Simulation summary

| crystal | symmetry | functional | electron density of states mass [m_e] | effective density of conduction states at 300 K [per cm³] | distance to the next conduction band [eV] | hole mass [m_e] | hole density of states mass [m_e] | effective density of valence states at 300 K [per cm³] |
|---|---|---|---|---|---|---|---|---|
| C13H17N3O (amidopyrine) | P21 | r²SCAN+rVV10 | 7.1 | 4.8e+20 | 0.08 | 11 | 10 | 8.2e+20 |